Simulation summary

When a Wulff-shaped particle of cubic P-43m HfO2 (bare, from bulk and surface energies alone) is calculated with r²SCAN on r²SCAN+rVV10 geometries (remark: the same calculation in r2SCAN+rVV10 missed its lab check; rests on films that keep their phase only while their symmetry is held; rough under about 2 nm), the equivalent sphere diameter below which it is more stable than the monoclinic (P21/c) phase (at that phase's density) is 1.2 nm.